DFT results

Formula; Symmetry; experiment; Functional; Calculated band gap [eV]
Li2Ca3N6; Pmma; -; HSE06 hybrid DFT; 0.00
LiPu4O12; C2/m; -; r2SCAN meta-GGA; 0.00
SrIn2Se4; Fddd; -; HSE06 hybrid DFT; 2.55
Ru₃Ta; R3̄m; -; r2SCAN meta-GGA; 0.00
ThBaK₂S₄; P2/m; -; HSE06 hybrid DFT; 3.18
PtLaAsO; P4/nmm; -; HSE06 hybrid DFT; 0.00
Ru₂FeBa₃O₉; P6₃mc; -; HSE06 hybrid DFT; 0.00
Mn₄K₃F₁₂; Im3̄m; -; HSE06 hybrid DFT; 0.00
FeScP; Pnma; -; r2SCAN meta-GGA; 0.00
HfPSe; P4/nmm; -; r²SCAN+rVV10; 0.00
Pt2Te; C2/m; -; HSE06 hybrid DFT; 0.00
TaAgO₃; Pnma; -; HSE06 hybrid DFT; 3.38
CoK₂Se₂; Ibam; -; HSE06 hybrid DFT; 3.45
SrAlSn; P63/mmc; -; r2SCAN meta-GGA; 0.00
ZrMn₂Tl₃Se₆; C2/m; -; HSE06 hybrid DFT; 0.00
Cu₆GeWSe₈; P6₃mc; Cu6GeWSe8 (hexagonal): band gap = 1.59 eV (polycrystal); HSE06 hybrid DFT; 1.39